With DFT-PBE, we obtain for Cs3Bi (space group Fm-3m, cubic) (at 2 GPa) a volume of 46 Å³/atom. Calculations on Ag6AlPb (space group Pmm2) with MACE-MPA-0 (machine-learned potential) yield a volume of 19 Å³/atom.